Simulation summary

Crystal  Space group  Case  Theory  Remark  Result
SiHI on the Si/Ti-terminated C54 TiSi₂(131) surface (a < b < c setting)  -  -  RPBE//rev-vdW-DF2  the same calculation in rev-vdW-DF2 missed its lab check  reaction energy to form it from the gases SiH₄, HI and H₂ -1.81 eV
hydroxylated (0001) surface of α-Al₂O₃ at a bridging OH coverage of 15.3 nm⁻²  -  band of the O-H stretch of OH bonded to two Al (the lower in wavenumber of 2 such; 4 modes per cell) at the reacting site before the step O-H* + MoOCl4 → O-MoOCl3* + HCl, 1.4 nm² surface cell  DFT-PBEsol  not checked against measurements  absolute IR intensity A per cell (E-field perpendicular to the surface) 29 km/mol
bond-breaking step that turns adsorbed CH₃CCH into adsorbed CH₃CC plus hydrogen adatom on Al/Sc-terminated Al₃Sc(111)  -  -  rev-vdW-DF2  this method missed its lab check  E_a from the adsorbed reactant 1.39 eV; apparent activation energy relative to the gas-phase reactant -0.83 eV
freestanding HfO₂ membrane with (101) faces and 5 cation layers, derived from the tetragonal P42/nmc polymorph  -  5 adsorbed H₂O per face per 45 Å² surface unit cell, indices based on a 3.6 × 3.6 × 5.2 Å unit cell  r2SCAN on r2SCAN+rVV10 geometries  not checked against measurements  total energy of the corresponding bulk phase relative to the bulk m-phase (P21/c) 147.5 meV per cation
the gas-phase reaction Ta(NtBu)I3 → Ta(NtBu)I2 + I  -  -  a collision-limit estimate on PBE0-D3(BJ)  not checked against measurements  log10(k∞,max/s⁻¹) at 200 °C -18.7; log10(k∞,max/s⁻¹) at 300 °C -12.3; log10(k∞,max/s⁻¹) at 400 °C -7.8
H-terminated Si₀.₅Ge₀.₅(100)-(2×1) with one H per dimer atom  -  etch step (*Si)GeH3 + *Si-H → *Si + *Si + GeH4(g) (GeH4 leaving, with a neighbour's H; once the site has reacted with 2 H2), four-coordinate Ge site, Ge-H = 1.53/1.53/1.54 Å and Ge-Si = 2.39 Å in the initial state, 2.39 Å bond dissociates, 1.22 nm² periodic cell  HSE06-D3(BJ)//r2SCAN+rVV10  its k-points omit Γ, so the gap may be too wide; may include the relief of strain in an etched pit; one random arrangement of the alloy  theoretical thin-slab band gap including surface states after the reaction step and removal of any gaseous product 1.03 eV; E_HOMO − E_vac of the slab (after the step, any gaseous product desorbed) -5.34 eV; bottom of the slab's unoccupied states relative to vacuum at the end of the step, with any evolved gas removed -4.31 eV
oxidative addition reaction RuCl₂(CO)₂ + Si₂H₆ → Ru(SiH₃)₂Cl₂(CO)₂ in the gas phase  -  -  transition-state theory with Eckart tunneling on r2SCAN-D4//ωB97X-D3(BJ)  the same calculation in ωB97M-V missed its lab check on rates; needs a change of spin, so may be far slower; may be far slower at low pressure; a path in another spin may be far faster  log10(k_∞/cm³ molecule⁻¹ s⁻¹) at 100 °C on the triplet surface -24.2; log10(k_∞/cm³ molecule⁻¹ s⁻¹) at 200 °C on the triplet surface -22.1; log10(k_∞/cm³ molecule⁻¹ s⁻¹) at 300 °C on the triplet surface -20.6; log10(k_∞/cm³ molecule⁻¹ s⁻¹) at 400 °C on the triplet surface -19.6
glassy InGaZnO₄  -  96 O atoms, undefected host, quenched structure no. 4  DFT (r2SCAN)  not checked against measurements; a learned potential made the glass  average initial-state O 1s XPS chemical shift from the overall mean binding energy for the 13 atoms coordinated to 1 In, 1 Ga and 1 Zn -0.11 eV; average initial-state O 1s XPS chemical shift from the overall mean binding energy for the 6 atoms coordinated to 1 In, 1 Ga and 2 Zn 0.58 eV
amorphous SiO₂ with 4.1 OH/nm²  -  reaction O-H* + MoO2Cl2 → O-MoO2Cl* + HCl at a full inhibitor layer of bis(dimethylamino)dimethylsilane (bound by SiMe2(NMe2)2 + H* → SiC4H12N* + C2H7N; 2.1 per nm²), less one molecule per cell,, surface cell area 1.45 nm²  r2SCAN+rVV10  an unconfirmed saddle; one patch of a glass that a learned potential made; the reference layer relaxed to a lower form; the slab has a lower form  transition-state Bader charge of the reacting O atom -1.42 e; transition-state Bader charge of the reacting H atom 0.53 e; transition-state Bader charge of the reacting Mo atom 2.56 e; transition-state Bader charge of the reacting Cl atom -0.62 e
Y₅Si₃  P6₃/mcm  cell and coordinates from the r²SCAN meta-GGA  r2SCAN+SOC + Boltzmann transport with a constant relaxation time  the same calculation in r2SCAN missed its lab check on Hall coefficients for a constant mean free path  ordinary R_H (B ∥ a, B → 0, 295 K) -20.0 ×10⁻¹⁰ m³/C; low-field ordinary Hall coeff. (295 K, B ∥ c, n-type negative) -33.5 ×10⁻¹⁰ m³/C; orientationally averaged weak-field ordinary Hall coefficient at 295 K -24.5 ×10⁻¹⁰ m³/C
diamond (carbon)  -  B substitutional (BC), charge state q = 0, spin S = 1/2, defect density 1×10²⁰ cm⁻³, relaxation time approximation at 300 K  r2SCAN + T-matrix and Boltzmann transport  this method missed its lab check; leaves out scattering by the defect's spin or reorientation; the change in the bonds probably reaches beyond the atoms calculated; rough, as its electronic state depends on the k-points; the force constants are rough; sensitive to a small gap between the defect's levels  vibrational frequency below which modes carry 50% of the phonon heat flux 9.9 THz; phonon mean-free-path threshold below which 50% of heat conduction occurs 560 nm
hexagonal wurtzite GaN having Zn on 18.8% of its cation sites and compensating vacancies on 6.25% of its N sites  -  fully relaxed, one Ga₃₉Zn₉N₄₅ SQS, lowest unconstrained polarization switching pathway found for 48 f.u.  DFT-PBEsol  not checked against measurements  polarization switching barrier 90.5 meV per formula unit
Cu(100), with half a layer of Cl in fourfold hollows (c(2×2))  -  H2 adsorbed, surface cell area 1.01 nm²  transition-state theory on r2SCAN+rVV10  not checked against measurements  log10 A (s⁻¹), molecular desorption, 250 °C 11.5; decadic logarithm of the molecular desorption rate constant in s⁻¹ at 150 °C 12.1; decadic logarithm of the molecular desorption rate constant in s⁻¹ at 250 °C 12.0; decadic logarithm of the molecular desorption rate constant in s⁻¹ at 350 °C 11.9; decadic logarithm of the molecular desorption rate constant in s⁻¹ at 450 °C 11.8
diamond cubic elemental silicon  Fd3̄m  Ru substitutional (RuSi), charge state q = 0  DFT-PBEsol  from a small supercell, whose images affect the defect strongly  on-site IFC of Ru (isotropic) 17.3 eV/Å²
the gas-phase ligand exchange MoCl4 + AlH(CH3)2 → MoHCl3 + Al(CH3)2Cl  -  -  collision theory for hard spheres 5 Å across  not checked against measurements; no saddle was found, and the real rate may be far lower  log10 rate constant (upper bound, cm3 molecule-1 s-1, 100 °C, high-P limit) -9.5; log10 rate constant (upper bound, cm3 molecule-1 s-1, 200 °C, high-P limit) -9.4; log10 rate constant (upper bound, cm3 molecule-1 s-1, 300 °C, high-P limit) -9.4; log10 rate constant (upper bound, cm3 molecule-1 s-1, 400 °C, high-P limit) -9.4
bond scission of adsorbed HCOO that gives CO₂* and H* on molybdenum (321)  -  -  optB88-vdW//rev-vdW-DF2  the same calculation in rev-vdW-DF2 missed its lab check  E_a from the adsorbed reactant 0.89 eV
atomic hydrogen on the nickel/silicon-terminated (111) face of NiSi precovered with silicon at 13.0 atoms/nm²  -  supercell area of 1.16 nm²  optB88-vdW//rev-vdW-DF2  the same calculation in rev-vdW-DF2 missed its lab check on clean surfaces  ΔE_f (vs. H₂(g)) -0.49 eV; ΔE_ads relative to the clean surface (positive = weaker adsorption) 0.13 eV
the reaction BCl2* → BCl* + Cl* on Ru(0001) precovered with 23.6 B per nm²  -  1.02 nm² cell  r2SCAN+rVV10//rev-vdW-DF2  the same calculation in rev-vdW-DF2 missed its lab check on clean surfaces' barriers; the layer has a lower arrangement that the search missed; the barrier may be too high, as the path starts above the reactants' lowest state; the surface itself rearranges; the layer rearranges into a lower form than its reference; the search may have missed a lower arrangement of the layer  E_a from the adsorbed reactant 0.60 eV; TS energy shift, covered minus clean surface, gas-referenced 1.04 eV
the gas-phase dissociative electron attachment e⁻ + SeO → Se + O⁻  -  -  ωB97M-V//ωB97X-D3(BJ)  not checked against measurements  thermodynamic threshold energy at 0 K 2.81 eV
the transition state of the gas-phase silylation Ru(C2H5)Cp(CO)2 + Si2H6 → Ru(SiH3)Cp(CO)2 + SiH3CH2CH3  -  singlet path  ωB97X-D3(BJ)  -  abs(ν_imag) 246 1/cm; bond length d_Ru–Si of the additional bond between the two reacting species 2.23 Å; bond order (Mayer) of the additional Ru···Si bonding interaction between the reactants 0.82; bond length d_Ru–H of the additional bond between the two reacting species 1.79 Å; bond order (Mayer) of the additional Ru···H bonding interaction between the reactants 0.34; Hirshfeld group charge Q of the atoms originating from the first reactant -0.01 e
h-boron nitride  -  H in an interstitial position (Hᵢ), at the measured lattice, charge 0, spin 1/2, about C3v symmetry, nucleus: B with 3 N at 1.44 to 1.45 Å, 2.43 Å from the atom with the most spin, mean of 3 alike  r2SCAN on HSE06 geometries  this charge is never the stable one  e²qQ/h for ¹¹B 3.75 MHz; N↑ − N↓ in the atom's Voronoi cell 0.003 electrons
reaction Ti(CH3CH(CH3)O)4(g) + 1/2 [AlI3]2(g) + 7/2 H2(g) → TiAl(s) + 4 CH3CH(CH3)OH(g) + 3 HI(g)  -  -  ωB97M(2) with measured sublimation enthalpies and rev-vdW-DF2's formation energy of the solid  the same calculation in ωB97M-V missed its lab check  reaction enthalpy at 298 K 6.59 eV
amorphous indium-zinc oxide (1:3 In:Zn)  -  H atom (neighbours Zn at 1.66 Å (which has 3 O), In at 1.94 Å (4 O); nearest O at 2.48 and 2.60 Å) at an O vacancy holding one H (charge -1; as H on metal; the missing O was bonded to 1 In and 3 Zn; nearest metals Zn at 1.9 Å, Zn at 2.0 Å, Zn at 2.1 Å, In at 2.1 Å and Zn at 3.0 Å)  HSE06 on r2SCAN geometries  such values missed their lab check, which had only other elements; a learned potential made the glass; it may ionize in a larger cell; metals trap two of the electrons, and in HSE06 such forms are almost never as stable as charge +1  ²H quadrupole coupling constant C_Q 0.061 MHz; η_Q 0.29
Rh  Fm-3m  free-standing 1.1 nm thick (111) film, 5 atomic layers, with 8 Cl atoms/nm² adsorbed in an ordered layer on the top face, 300 K, current along [10-1]  RPBE on rescaled r2SCAN geometries  not checked against measurements; the adsorbed atoms are so close that they probably repel and overlap  ballistic conductance per unit width G/W 21.4 G₀/nm; ballistic conductance per unit cross-sectional area 1.49 ×10¹⁵ S/m²; Sharvin conductance per unit area relative to the bulk value 0.660; CRTA conductivity divided by the bulk value at identical τ 0.439